First-principles data

isolated Mg⁰–Cr⁰ atom pair, lowest-lying state found, classical elastic scattering, repulsive part of the interaction, vs. relative kinetic energy by scalar-relativistic CCSD(T) (remark: not checked against measurements) → momentum transfer cross-section σmt at a collision energy of 100 eV 3.02 Å², momentum transfer cross-section σmt at a collision energy of 300 eV 1.65 Å², momentum transfer cross-section σmt at a collision energy of 1000 eV 0.736 Å², momentum transfer cross-section σmt at a collision energy of 3000 eV 0.334 Å²
isolated P⁰–Xe⁰ atom pair, lowest-lying state found, classical elastic scattering, repulsive part of the interaction, vs. relative kinetic energy by scalar-relativistic MP2 (remark: not checked against measurements) → momentum transfer cross-section σmt at a collision energy of 100 eV 4.73 Å², momentum transfer cross-section σmt at a collision energy of 300 eV 2.72 Å², momentum transfer cross-section σmt at a collision energy of 1000 eV 1.34 Å²
an isolated pair of neutral Be and Cl atoms, lowest electronic state found, classical scattering by the repulsive part of the potential, by centre-of-mass energy by scalar-relativistic CCSD(T) (remark: not checked against measurements) → momentum transfer cross-section σmt at a collision energy of 100 eV 1.82 Å², momentum transfer cross-section σmt at a collision energy of 300 eV 0.840 Å², momentum transfer cross-section σmt at a collision energy of 1000 eV 0.326 Å², momentum transfer cross-section σmt at a collision energy of 3000 eV 0.111 Å²
isolated Sc⁰–Ag⁰ atom pair, lowest-lying state found, classical elastic scattering, repulsive part of the interaction, vs. relative kinetic energy by scalar-relativistic MP2 (remark: not checked against measurements) → momentum transfer cross-section σmt at a collision energy of 100 eV 4.03 Å², momentum transfer cross-section σmt at a collision energy of 300 eV 2.49 Å², momentum transfer cross-section σmt at a collision energy of 1000 eV 1.37 Å², momentum transfer cross-section σmt at a collision energy of 3000 eV 0.698 Å²
isolated H⁰–Hf⁰ atom pair, lowest-lying state found, classical elastic scattering, repulsive part of the interaction, vs. relative kinetic energy by scalar-relativistic PBE0 (remark: not checked against measurements) → momentum transfer cross-section σmt at a collision energy of 100 eV 1.17 Å², momentum transfer cross-section σmt at a collision energy of 300 eV 0.569 Å², momentum transfer cross-section σmt at a collision energy of 1000 eV 0.222 Å², momentum transfer cross-section σmt at a collision energy of 3000 eV 0.0821 Å²
isolated Fe⁰–I⁰ atom pair, lowest-lying state found, classical elastic scattering, repulsive part of the interaction, vs. relative kinetic energy by scalar-relativistic PBE0 (remark: not checked against measurements) → momentum transfer cross-section σmt at a collision energy of 100 eV 4.49 Å², momentum transfer cross-section σmt at a collision energy of 300 eV 2.82 Å², momentum transfer cross-section σmt at a collision energy of 1000 eV 1.51 Å², momentum transfer cross-section σmt at a collision energy of 3000 eV 0.795 Å²
isolated Al⁰–Zn⁰ atom pair, lowest-lying state found, classical elastic scattering, repulsive part of the interaction, vs. relative kinetic energy by scalar-relativistic MP2 (remark: not checked against measurements) → momentum transfer cross-section σmt at a collision energy of 100 eV 2.93 Å², momentum transfer cross-section σmt at a collision energy of 300 eV 1.75 Å², momentum transfer cross-section σmt at a collision energy of 1000 eV 0.864 Å², momentum transfer cross-section σmt at a collision energy of 3000 eV 0.398 Å²
isolated Ga⁰–Kr⁰ atom pair, lowest-lying state found, classical elastic scattering, repulsive part of the interaction, vs. relative kinetic energy by scalar-relativistic CCSD(T) (remark: not checked against measurements) → momentum transfer cross-section σmt at a collision energy of 100 eV 4.17 Å², momentum transfer cross-section σmt at a collision energy of 300 eV 2.51 Å², momentum transfer cross-section σmt at a collision energy of 1000 eV 1.39 Å², momentum transfer cross-section σmt at a collision energy of 3000 eV 0.723 Å²
isolated Ne⁰–Mn⁰ atom pair, lowest-lying state found, classical elastic scattering, repulsive part of the interaction, vs. relative kinetic energy by scalar-relativistic CCSD(T) (remark: not checked against measurements) → momentum transfer cross-section σmt at a collision energy of 100 eV 2.61 Å², momentum transfer cross-section σmt at a collision energy of 300 eV 1.38 Å², momentum transfer cross-section σmt at a collision energy of 1000 eV 0.657 Å², momentum transfer cross-section σmt at a collision energy of 3000 eV 0.296 Å²
isolated As⁰–Rh⁰ atom pair, lowest-lying state found, classical elastic scattering, repulsive part of the interaction, vs. relative kinetic energy by scalar-relativistic PBE0 (remark: not checked against measurements) → momentum transfer cross-section σmt at a collision energy of 100 eV 4.37 Å², momentum transfer cross-section σmt at a collision energy of 300 eV 2.85 Å², momentum transfer cross-section σmt at a collision energy of 1000 eV 1.55 Å², momentum transfer cross-section σmt at a collision energy of 3000 eV 0.823 Å²
isolated K⁰–Rb⁰ atom pair, lowest-lying state found, classical elastic scattering, repulsive part of the interaction, vs. relative kinetic energy by scalar-relativistic Hartree-Fock (remark: not checked against measurements) → momentum transfer cross-section σmt at a collision energy of 100 eV 4.77 Å², momentum transfer cross-section σmt at a collision energy of 300 eV 2.63 Å², momentum transfer cross-section σmt at a collision energy of 1000 eV 1.23 Å², momentum transfer cross-section σmt at a collision energy of 3000 eV 0.586 Å²
an isolated pair of neutral P and Cd atoms, lowest electronic state found, classical scattering by the repulsive part of the potential, by centre-of-mass energy by scalar-relativistic MP2 (remark: not checked against measurements; less sure, as one determinant describes the pair poorly) → momentum transfer cross-section σmt at a collision energy of 1000 eV 1.23 Å², momentum transfer cross-section σmt at a collision energy of 3000 eV 0.592 Å²
isolated V⁰–Ag⁰ atom pair, lowest-lying state found, classical elastic scattering, repulsive part of the interaction, vs. relative kinetic energy by scalar-relativistic ωB97M-V (remark: not checked against measurements) → momentum transfer cross-section σmt at a collision energy of 100 eV 4.04 Å², momentum transfer cross-section σmt at a collision energy of 300 eV 2.50 Å², momentum transfer cross-section σmt at a collision energy of 1000 eV 1.38 Å², momentum transfer cross-section σmt at a collision energy of 3000 eV 0.721 Å²
isolated C⁰–Rh⁰ atom pair, lowest-lying state found, classical elastic scattering, repulsive part of the interaction, vs. relative kinetic energy by scalar-relativistic PBE0 (remark: not checked against measurements) → momentum transfer cross-section σmt at a collision energy of 100 eV 2.28 Å², momentum transfer cross-section σmt at a collision energy of 300 eV 1.43 Å², momentum transfer cross-section σmt at a collision energy of 1000 eV 0.695 Å², momentum transfer cross-section σmt at a collision energy of 3000 eV 0.306 Å²
isolated Zr⁰–Tc⁰ atom pair, lowest-lying state found, classical elastic scattering, repulsive part of the interaction, vs. relative kinetic energy by scalar-relativistic ωB97M-V (remark: not checked against measurements) → momentum transfer cross-section σmt at a collision energy of 100 eV 4.38 Å², momentum transfer cross-section σmt at a collision energy of 300 eV 2.97 Å², momentum transfer cross-section σmt at a collision energy of 1000 eV 1.72 Å², momentum transfer cross-section σmt at a collision energy of 3000 eV 0.903 Å²
isolated Si⁰–Sc⁰ atom pair, lowest-lying state found, classical elastic scattering, repulsive part of the interaction, vs. relative kinetic energy by scalar-relativistic Hartree-Fock (remark: not checked against measurements) → momentum transfer cross-section σmt at a collision energy of 100 eV 3.33 Å², momentum transfer cross-section σmt at a collision energy of 300 eV 1.86 Å², momentum transfer cross-section σmt at a collision energy of 1000 eV 0.803 Å², momentum transfer cross-section σmt at a collision energy of 3000 eV 0.352 Å²
an isolated pair of neutral Se and Os atoms, lowest electronic state found, classical scattering by the repulsive part of the potential, by centre-of-mass energy by scalar-relativistic CCSD(T) (remark: not checked against measurements) → momentum transfer cross-section σmt at a collision energy of 100 eV 4.74 Å², momentum transfer cross-section σmt at a collision energy of 300 eV 3.12 Å², momentum transfer cross-section σmt at a collision energy of 1000 eV 1.76 Å², momentum transfer cross-section σmt at a collision energy of 3000 eV 0.982 Å²
isolated Si⁰–Ru⁰ atom pair, lowest-lying state found, classical elastic scattering, repulsive part of the interaction, vs. relative kinetic energy by scalar-relativistic LDA (remark: not checked against measurements) → momentum transfer cross-section σmt at a collision energy of 100 eV 3.53 Å², momentum transfer cross-section σmt at a collision energy of 300 eV 2.22 Å², momentum transfer cross-section σmt at a collision energy of 1000 eV 1.11 Å², momentum transfer cross-section σmt at a collision energy of 3000 eV 0.537 Å²
an isolated pair of neutral F and S atoms, lowest electronic state found, classical scattering by the repulsive part of the potential, by centre-of-mass energy by scalar-relativistic PBE0 (remark: not checked against measurements) → momentum transfer cross-section σmt at a collision energy of 100 eV 2.05 Å², momentum transfer cross-section σmt at a collision energy of 300 eV 1.23 Å², momentum transfer cross-section σmt at a collision energy of 1000 eV 0.525 Å², momentum transfer cross-section σmt at a collision energy of 3000 eV 0.209 Å²
isolated H⁰–Bi⁰ atom pair, lowest-lying state found, classical elastic scattering, repulsive part of the interaction, vs. relative kinetic energy by scalar-relativistic ωB97M-V (remark: not checked against measurements) → momentum transfer cross-section σmt at a collision energy of 100 eV 1.33 Å², momentum transfer cross-section σmt at a collision energy of 300 eV 0.647 Å², momentum transfer cross-section σmt at a collision energy of 1000 eV 0.250 Å², momentum transfer cross-section σmt at a collision energy of 3000 eV 0.0907 Å²
an isolated pair of neutral N and Pb atoms, lowest electronic state found, classical scattering by the repulsive part of the potential, by centre-of-mass energy by scalar-relativistic MP2 (remark: not checked against measurements) → momentum transfer cross-section σmt at a collision energy of 100 eV 3.18 Å², momentum transfer cross-section σmt at a collision energy of 300 eV 1.90 Å², momentum transfer cross-section σmt at a collision energy of 1000 eV 0.961 Å², momentum transfer cross-section σmt at a collision energy of 3000 eV 0.454 Å²
isolated In⁰–Pt⁰ atom pair, lowest-lying state found, classical elastic scattering, repulsive part of the interaction, vs. relative kinetic energy by scalar-relativistic PBE0 (remark: not checked against measurements) → momentum transfer cross-section σmt at a collision energy of 100 eV 5.63 Å², momentum transfer cross-section σmt at a collision energy of 300 eV 3.71 Å², momentum transfer cross-section σmt at a collision energy of 1000 eV 2.14 Å², momentum transfer cross-section σmt at a collision energy of 3000 eV 1.21 Å²
isolated Be⁰–W⁰ atom pair, lowest-lying state found, classical elastic scattering, repulsive part of the interaction, vs. relative kinetic energy by scalar-relativistic LDA (remark: not checked against measurements) → momentum transfer cross-section σmt at a collision energy of 100 eV 2.31 Å², momentum transfer cross-section σmt at a collision energy of 300 eV 1.31 Å², momentum transfer cross-section σmt at a collision energy of 1000 eV 0.619 Å², momentum transfer cross-section σmt at a collision energy of 3000 eV 0.274 Å²
isolated Se⁰–Sn⁰ atom pair, lowest-lying state found, classical elastic scattering, repulsive part of the interaction, vs. relative kinetic energy by scalar-relativistic Hartree-Fock (remark: not checked against measurements) → momentum transfer cross-section σmt at a collision energy of 100 eV 4.84 Å², momentum transfer cross-section σmt at a collision energy of 300 eV 3.07 Å², momentum transfer cross-section σmt at a collision energy of 1000 eV 1.72 Å², momentum transfer cross-section σmt at a collision energy of 3000 eV 0.895 Å²